Calculated properties

Crystal & Space group & Case & Method & Remark & Result \\
\hline
O_i in a-In-Ga-Zn-O (In:Ga:Zn = 1:1:2) & - & site with a peroxide configuration at q = 0, O–Zn and O–In bonds of 2.01 and 2.17 Å on one O and 1.97 and 2.29 Å on the other, respectively, E_F at the CBM, referenced to ½O2 & r2SCAN & a learned potential made the glass; not checked against measurements, and a related check on crystals missed; a single hole may be bound too weakly; one site in one model; includes a lasting rearrangement of the glass & formation energy of the defect in the -1 charge state -0.30 eV \\
SiHF* → SiF* + H* on Mo(111) & - & - & r2SCAN+rVV10//rev-vdW-DF2 & the same calculation in rev-vdW-DF2 missed its lab check & activation barrier relative to the adsorbed reactant 0.13 eV \\
OH-covered Cu2O(100) (5.6 bridging OH per nm²), a model for native Cu oxide & - & tricarbonyl(trimethylenemethane)ruthenium adsorbed on a full inhibitor layer of acetic acid (bound by AcOH + OH* → C2H3O2* + H2O; 5.6 per nm²), less one molecule per cell,, 1.43 nm² supercell, gas pressure 10 Pa & transition-state theory on rev-vdW-DF2//r2SCAN+rVV10 & not checked against measurements; with estimated vibrations & common logarithm of the fraction of sites occupied by the intact molecule at equilibrium at 250 °C, disregarding reactions -9.0 \\
a free-standing (100) film of 6 cation layers cut from polar orthorhombic (Pca21) HfO2 & - & polar axis c, with 3 H2O taken up on each face per 25 Å² cell & one-shot HSE06 on r2SCAN+rVV10 orbitals and geometries & not checked against measurements; some molecules are loosely bound and turn easily; sensitive to the arrangement of H & ionisation energy minus that of the adsorbate-free film (taken from the bulk valence band edge, mean of both sides) -1.63 eV \\
bare TiN(100) surface & - & reaction SiMe3Cl → SiMe3* + Cl* (SiMe3Cl = chlorotrimethylsilane), 1.16 nm² supercell, gas pressure 10 Pa & transition-state theory on r2SCAN+rVV10 & this method missed its lab check on sticking probabilities; its electronic state is in doubt & Arrhenius E_a of the reaction from the adsorbed state at 250 °C 0.85 eV; lg(A/s⁻¹) for the forward reaction of the adsorbed reactant, T = 250 °C 12.4; log10 of the first-order rate constant for reaction of the adsorbed species, in s⁻¹, at 250 °C 4.2; base-10 logarithm of the reverse rate coefficient in s⁻¹ at 250 °C 1.5; log10 of the one-way (forward) rate per site in s⁻¹ at 250 °C, with no reverse reaction -1.8 \\
low-density a-InGaZnO4 (ρ = 5.53 g/cm³) & - & Zn atom (neighbours O at 1.97, 2.00, 2.02, 2.08 and 2.27 Å; nearest metal Ga at 2.77 Å; 2.77 Å from the defect) at interstitial H (charge 0; as H on metal; nearest metals Zn at 1.8 Å, Zn at 1.8 Å, Zn at 2.8 Å, Ga at 3.1 Å and Ga at 3.1 Å) & LAK on r2SCAN geometries & a learned potential made the glass; the structure isn't a minimum in HSE06; this form is never the stable one in HSE06 & integrated s spin density within the atom's PAW sphere -0.002 electrons; spin-up minus spin-down p occupancy of the atom's PAW sphere -0.002 electrons; local d spin magnetization in the PAW sphere 0.004 electrons \\
O at the Σ75 (3 -4 0)/(2 -11 10) 52.2° asymmetric GB in CsCl-type NiAl & - & most stable arrangement found, 3.25 solute atoms per nm² & RPBE & not checked against measurements; a lower structure may exist; may depend on the cell's size & average segregation energy per solute atom relative to the most stable site in bulk NiAl (negative if bound) -2.46 eV \\
F-43m SiGe host with nitrogen incorporated at 3.7% of the germanium lattice positions (8.7×10²⁰ cm⁻³) & - & chemically ordered alloy, ordered neutral dopants, lattice constants fixed at pristine r2SCAN values, dopant site symmetry 3m, SOC neglected & r2SCAN & not checked against measurements; another form is close in energy, and other methods may prefer it & net magnetic moment per dopant 0.98 μ_B; μ(N) 0.07 μ_B; magnetic moment on the atoms neighboring N 0.25 μ_B \\
interstitial La in OSG (SiCOH) (a quarter of bridging linkages CH2) & - & charge state +1, E_F at midgap, averaged over the lowest-energy site of each cell & PBEsol on r2SCAN geometries & not checked against measurements; the glass is a bond-switching model & formation energy in the La-rich limit (bulk La reference) 0.00 eV; dissolution energy with respect to a free La atom -4.74 eV \\
rutile SnO2 & P42/mnm & vacancy of Sn next to interstitial H, charge -3, C1 but nearly Cs symmetry, atom: the defect's H, with 1 O as neighbours & r2SCAN & further local modes may be missing & Einstein wavenumber ν̃_E in the stiffest direction with the remaining atoms held fixed 3395 cm^-1; Einstein wavenumber along the intermediate principal axis (all other atoms fixed) 1049 cm^-1; single-atom vibrational frequency in the softest direction with all other atoms frozen 322 cm^-1 \\
gaseous W(OH)4 & - & name: tetrahydroxotungsten & ωB97X-D3(BJ) & - & center-to-ligand W-O separation 1.873 Å; min ∠O-W-O 91 degrees; θ_max(O–W–O) 152 degrees \\
the reaction CH3C* + O* → CH2C* + OH* on Ru(0001) & - & - & r2SCAN+rVV10//rev-vdW-DF2 & not checked against measurements & energy change of the surface reaction, each species adsorbed on its own 0.63 eV \\
interstitial hydrogen in an amorphous SiO2 stack between TaN(001) electrodes, enriched by 4.0 O per nm² & - & 1.6 Å from the terminating plane of the electrode at interface 1, density per area 8.0×10¹³ cm⁻² & PBEsol & one site in one model; not checked against measurements & formation energy with the electron reservoir at the electrode Fermi level and H2 molecules as the atomic reservoir 0.09 eV \\
free-standing (01-11) film of 6 cation layers cut from hexagonal (P-3m1) La2O3 & - & Miller indices referred to a 3.9 × 3.9 × 6.1 Å cell, 2×1 surface cell, 3 HCl adsorbed per 55 Å² cell on each surface & r2SCAN+rVV10 & not checked against measurements; sensitive to the arrangement of H & mean M–(μ_2-Cl) bond distance on the face with the higher vacuum energy level 2.92 Å; mean Bader charge q_B of chlorine with 2 cation neighbours at the face where the vacuum level is higher -0.73 e; mean M–(μ_3-Cl) bond distance on the face with the higher vacuum energy level 2.93 Å; mean Bader charge q_B of chlorine with 3 cation neighbours at the face where the vacuum level is higher -0.73 e; mean M–(μ_3-O) bond distance on the face with the higher vacuum energy level 2.23 Å; mean Bader charge q_B of oxygen with 3 cation neighbours at the face where the vacuum level is higher -1.29 e \\
scandium-doped wurtzite AlN, 41.7% of cation sites, column-ordered along the c direction & - & mechanically free, Al28Sc20N48 cell, lowest of the unconstrained pathways found for reversing the polarization of 48 formula units & r2SCAN+rVV10 & - & V‡ per cation site 23.21 Å³; (c/a)_TS 1.396; calculated band gap (at the transition state) 2.04 eV \\
Ca/Mo co-substituted HfO2 (monoclinic, P21/c) with cation fractions of 6.25% and 6.25%, respectively & - & 0 GPa, Hf28Ca2Mo2O64 quasirandom supercell, single configuration & r2SCAN+rVV10 & - & effective coordination number of calcium 6.6; mean bond distance of Ca to its bonded neighbours 2.277 Å; effective coordination number of hafnium 6.6; mean bond distance of Hf to its bonded neighbours 2.123 Å; effective coordination number of molybdenum 6.1; mean bond distance of Mo to its bonded neighbours 1.961 Å \\
aqueous cleavage of the Ga-N bond of [Ga(OH)3-NH2]⁻ (a cluster model of GaN in an alkali) by HF with H3O⁺ & - & 1 M pre-complexed etchant, +3 explicit H2O, new metal-ligand bond forms first & LC-ωPBE-D3(BJ)/SMD//B3LYP-D4 & this method missed its lab check; the metal has fewer neighbors than in many solids, so may react far more easily than its film; the metal may hold too few waters; ωB97M-V's barriers on metals are below measured ones & overall free-energy barrier ΔG‡ (25 °C, largest climb from the reactants or any earlier minimum) 38.2 kJ/mol; base-10 logarithm of the per-bond Eyring rate in s⁻¹ at 25 °C and a pre-associated etchant concentration of 1 mol L⁻¹ 6.1 \\
amorphous In-Ga-Zn-O (In:Ga:Zn = 2:1:1) & - & In atom (with a share of the trapped electrons; neighbours O at 2.05, 2.13, 2.23 and 2.33 Å; nearest metal In at 2.72 Å; 5.37 Å from the defect) at interstitial H (charge -1; as a hydroxyl; nearest metals Zn at 2.5 Å, Zn at 2.6 Å, Ga at 2.7 Å, In at 2.8 Å and Ga at 3.0 Å) & r2SCAN ΔSCF & not checked against measurements; a learned potential made the glass; the structure isn't a minimum in HSE06; metals trap two of the electrons, and in HSE06 such forms are almost never as stable as charge +1; includes a lasting rearrangement of the glass; without the cell's charged background, about 0.2 eV higher per unit of positive charge & indium 3d core-level binding energy minus its mean value in the film without defects -0.20 eV \\
third transition state in the aqueous cleavage of the Si-N bond of Si(OSiH3)2(OH)-NHSiH3 (a cluster model of silicon oxynitride) by water & - & 3 further explicit waters, in pure water, associative path; at this point: H transfer & B3LYP-D4/C-PCM & - & length of the Si–N bond to the leaving group 1.806 Å; imag. freq. (abs. value) 633 cm^-1 \\
amorphous In-Ga-Zn oxide (In:Ga:Zn = 3:1:1) & - & O atom (bonded to 3 In; 3.95 Å from the defect) at an O vacancy (charge 0; the missing O was bonded to 2 In and 1 Ga; nearest metals Ga at 1.6 Å, In at 1.9 Å, In at 2.6 Å, In at 3.5 Å and In at 3.7 Å) & HSE06 on r2SCAN geometries & such values missed their lab check; a learned potential made the glass; it may ionize in a larger cell & nuclear quadrupole coupling constant C_Q of ¹⁷O -3.27 MHz \\
amorphous In-Ga-Zn-O (In:Ga:Zn = 3:1:2) & - & In atom (bonded to 5 O; 3.99 Å from the defect) at an O vacancy (charge +2; the missing O was bonded to 2 In and 2 Zn; nearest metals Zn at 1.9 Å, In at 2.2 Å, In at 2.3 Å, Zn at 2.5 Å and In at 3.6 Å) & HSE06 on r2SCAN geometries & such values missed their lab check, which had only other elements; a learned potential made the glass & C_Q(¹¹⁵In) -180 MHz \\
H/Si(100)-(2×1) (1 ML, one H per dimer atom) & - & C atom (in CO; bonded to O, and to 2 Si of the surface) of reacted CO (inserted into a surface Si-Si bond), surface concentration Γ = 0.85 nm⁻² & r2SCAN ΔSCF on r2SCAN+rVV10 geometries & not checked against measurements; other products may be lower & initial-state term of ΔE_B(C 1s) relative to C attached to O in CO gas -0.55 eV \\
gas-phase reaction Ag(dmap) → Ag + dmap & - & dmap: 1-dimethylamino-2-propoxo & PBE0-D3(BJ) & - & Ag-L bond length in the reactant (L = leaving ligand, bound through O) 2.098 Å; Ag-L bond length in the reactant (L = leaving ligand, bound through N) 2.427 Å; cumulative Wiberg-Mayer bond order of the leaving ligand to the remaining fragment 0.64; atoms-in-molecules (AIM) charge on the leaving ligand in the reactant -0.56 e; ΔE_elec for dissociation into unrelaxed fragments 223 kJ/mol \\
amorphous In-Ga-Zn oxide (In:Ga:Zn = 10:1:1) & - & In atom (neighbours O at 2.01, 2.09, 2.09, 2.41 and 2.41 Å; nearest metal In at 3.14 Å; 2.48 Å from the defect) at an O vacancy (charge +2; the missing O was bonded to 2 In, 1 Ga and 1 Zn; nearest metals Zn at 1.9 Å, In at 2.3 Å, In at 2.5 Å, Ga at 2.5 Å and Ga at 3.6 Å) & r2SCAN & such values missed their lab check, which had only other elements; a learned potential made the glass & C_Q(¹¹⁵In) -385 MHz; electric field gradient asymmetry parameter 0.61 \\